Calculated properties

compound & space group & system & method & remark & result \\
\hline
Y$_6$RhZn & C2/m, monoclinic & neutral Rh monovacancy (V$_{Rh}$), 32-site supercell & HSEsol & - & mean density of states in a window of roughly ±0.4 eV centred on E$_F$ 1.004 states/eV per atom \\
Cu$_2$SbTe$_3$ (010) & Cc, monoclinic & 22.0-Å-thick slab & DFT-r2SCAN & - & work function φ 5.04 eV \\
Mg$_2$SnSiAs$_4$ & I$\bar{4}$, tetragonal & Ca substitutional on Mg (Ca$_{Mg}$) (site 2 of 2), 1/10 substitution & DFT-HSE06 & - & substitutional energy -0.45 eV \\
Cr$_5$BSi$_3$ & P6$_3$/mcm, hexagonal & Ti substitutional on Cr (Ti$_{Cr}$) (8-fold site), 1/20 substitution & BEEF-vdW & doubtful & total spin magnetic moment of the cell 9.831 Bohr magnetons \\
TiSn$_2$ & Fddd, orthorhombic & - & DFT-r2SCAN & - & volume 22.4 Å^3/atom \\
Mo2SSe2Te & Cm & sheet, 2 layers & rVV10 & doubtful & electron affinity (EA) 4.27 eV \\
RbCrCl$_3$ & C2/c, monoclinic & Bi substitutional on Cr (Bi$_{Cr}$) (site 2 of 2), 1/8 substitution & DFT (LDA) & not the ground state & total spin magnetic moment of the cell 29 Bohr magnetons; highest spin moment of any atom 4.031 Bohr magnetons \\
antiperovskite Sm$_3$InN & - & Sn substitutional on In (Sn$_{In}$), 1/8 substitution & DFT-r2SCAN & - & mean density of states in a window of roughly ±0.4 eV centred on E$_F$ 1.639 states/eV per atom; spin polarization around the Fermi energy 62.23 %; total spin magnetic moment of the cell 136.1 Bohr magnetons; highest spin moment of any atom 5.399 Bohr magnetons \\
K$_2$ScTlBr$_6$ & R3, rhombohedral & - & v2-sregTM & - & theoretical widest band gap in the vicinity of the Fermi level 3.063 eV; theoretical E$_{LUMO}$ − E$_{HOMO}$ 3.063 eV \\
Ag2HgGeSe3Te & Cm & (010) surface, 4.2 Å film & MACE-MPA-0 (machine-learned potential) & - & surface energy 0.25 J/m^2 \\
Nb$_3$Si$_2$ & P4/mbm, tetragonal & - & rVV10 & - & mean density of states in a window of roughly ±0.4 eV centred on E$_F$ 0.594 states/eV per atom \\
Y$_2$Co$_{12}$P$_7$ & P$\bar{6}$, hexagonal & - & DFT-HSE06 & - & highest spin moment of any atom 1.545 Bohr magnetons \\
Sr$_2$Sb$_2$O$_2$S$_3$ & C2/m, monoclinic & neutral interstitial O (O$_{i}$), 27-site supercell, all Δμ = 0 relative to the elemental phases & r2SCAN+rVV10 & - & defect formation energy -1.06 eV \\
BaNpP2O8 & C2/c & - & DFT-HSE06 & - & theoretical widest band gap in the vicinity of the Fermi level 3.825 eV; theoretical E$_{LUMO}$ − E$_{HOMO}$ 3.825 eV; highest spin moment of any atom 3.008 Bohr magnetons \\
potassium chromium disulfide (KCrS$_2$) & P$\bar{3}$m1, trigonal & (11$\bar{2}$0) surface, 7.2-Å-thick slab & TPSS & doubtful: it includes the strain energy of another functional's geometry & surface energy 0.55 J/m^2 \\
LaAuIn$_5$ & P4/mmm, tetragonal & neutral La-on-Au antisite (La$_{Au}$), 28-site supercell, all Δμ = 0 relative to the elemental phases & DFT-HSE06 & doubtful: it includes the strain energy of another functional's geometry & defect formation energy 2.67 eV \\
Cs$_3$H$_2$F (001) & Immm, orthorhombic & 19.6-Å-thick slab & SCAN+rVV10 & - & theoretical electronic band gap 2.61 eV \\
Ti$_3$NbC$_2$N$_2$ & R3m, rhombohedral & - & vdW-DF3-opt1 & doubtful: it includes the strain energy of another functional's geometry & E$_{form}$ -1.38 eV/atom \\
Ru$_2$RhCo$_2$Al$_5$ & P1, triclinic & Ni substitutional on Co (Ni$_{Co}$) (14-fold site), 1/6 substitution & vdW-DF3-opt1 & - & mean density of states in a window of roughly ±0.4 eV centred on E$_F$ 0.441 states/eV per atom \\
CsLaTeS & P1 & - & N12-SX & doubtful: it includes the strain energy of another functional's geometry & mixing enthalpy with respect to R$\bar{3}$m CsLaS$_2$ and R$\bar{3}$m CsLaTe$_2$ 26.90 meV atom⁻¹ \\
ordered InAs$_{0.4}$Sb$_{0.6}$ & Cm, monoclinic & Si substitutional on Sb (Si$_{Sb}$) (site 2 of 3), 1/9 substitution & DFT-r2SCAN & - & theoretical E$_{LUMO}$ − E$_{HOMO}$ 0.000 eV \\
Cd$_7$HgSe$_7$Te & P3m1, trigonal & Li substitutional on Cd (Li$_{Cd}$) (site 1 of 7), 1/21 substitution & DFT-PBEsol & doubtful & substitutional energy -0.22 eV \\
scandium(III) telluride (Sc$_2$Te$_3$) & C2/c, monoclinic & (010) surface, 18.3-Å-thick slab & DFT-HSE06 & - & theoretical electronic band gap 0.98 eV \\
TaNbN2 & Imm2 & - & r2SCAN+rVV10 & doubtful: it includes the strain energy of another functional's geometry & E$_{form}$ -1.41 eV/atom \\
SnPtS$_2$Se$_2$ & - & neutral Se monovacancy (V$_{Se}$) (next to 1 Pt and 2 Sn) in a sheet, 36-site supercell, all Δμ = 0 relative to the elemental phases & r2SCAN+D3(BJ)-ATM & doubtful: it includes the strain energy of another functional's geometry & defect formation energy 1.42 eV \\
Ba$_2$Ir$_3$O$_9$ & I23, cubic & - & DFT-r2SCAN & - & mean density of states in a window of roughly ±0.4 eV centred on E$_F$ 0.543 states/eV per atom \\
NbPt$_2$ & Immm, orthorhombic & Pb substitutional on Pt (Pb$_{Pt}$), 1/18 substitution & r2SCAN+SOC & doubtful: it includes the strain energy of another functional's geometry & substitutional energy 2.16 eV \\
Au$_7$Ag$_6$ (10$\bar{1}$1) & R$\bar{3}$m, rhombohedral & 4.6-Å-thick slab & DFT-PBEsol & - & surface energy 0.99 J/m^2 \\
GaB$_3$N$_3$P (11$\bar{2}$0) & P3m1, trigonal & 5.8-Å-thick slab & DFT-r2SCAN & - & ionisation energy 4.98 eV \\
PtAuAg2 & Pmm2 & (110) surface, 9.2 Å film & DFT-PBEsol & doubtful: the k-mesh, or the interpolation on it, may be too coarse & work function φ 5.09 eV \\
Y$_3$Ga & Cmmm, orthorhombic & - & DFT-PBEsol & - & Debye temperature from elastic constants 256.5 K \\
SrAl & - & (10$\bar{1}$0) slab, thickness of about 12 Å, with substitution of the outermost Al by Ga & DFT-PBEsol & - & work function φ 2.78 eV \\